DFT results

Calculations on the (110) Nb₆RhAl surface (Pm3̄, no. 200) with DFT-r2SCAN yield an electron work function of 3.99 eV.

Calculations on SrOs₂O₆ (P3̄1m, no. 162) with DFT-r2SCAN yield a net magnetization of 0.00 μB per atom.

Calculations on Mn₂HF₃ (P3̄m1, no. 164) with r²SCAN+U yield a shear modulus μ of 30 GPa and a Young's modulus E of 77 GPa.

With r²SCAN+rVV10 with independent particles and HSE06's gap, at long wavelengths, we obtain for Zn₂SnSeSCl₄ (Pmm2, no. 25) a zero-frequency birefringence at the independent-particle level of 0.039 and a static refractive index in the independent-particle approximation of 2.04.

With r²SCAN+rVV10, we obtain for Ta₂Ir₂InSb (P4̄m2, no. 115) a net magnetization of 0.00 μB per atom.

With DFT-HSE06, we obtain for Te₄Se (P3₁21, no. 152) a calculated band-gap energy of 0.79 eV.

Calculations on W6O15N (P2/m) with r²SCAN, for the best-conducting or the mean polarisation yield a lowest plasmon energy for the electric field along the most conductive direction or averaged over directions of 2.17 eV.

With DFT-r2SCAN, we obtain for Ca₃Mn₂P₄ (C2/m, no. 12) a largest site-resolved magnetic moment of 3.70 μB, a magnetization of 0.00 T and an E(lowest non-FM order) − E(FM) of -305 meV per magnetic atom.